crystal; case; theory; remark; ΔZPE of sublimation [kJ mol⁻¹]
the sublimation 1/2 Al2(hmds)2(Me)2(NH2)2(s) → AlC7H23N2Si2(g); molecular crystal, space group P21/c, 2 formula units per primitive cell, hypothetical packing copied from the Ga analogue; rev-vdW-DF2; this method missed its lab check on differences between like compounds; -9.9
solid Fe(C6H4N)(C5H5) (C6H4N has SMILES [N-]=C=C1C=CC=C1); molecular crystal, space group P212121, 4 formula units per primitive cell; rev-vdW-DF2; this method missed its lab check on differences between like compounds; -3.5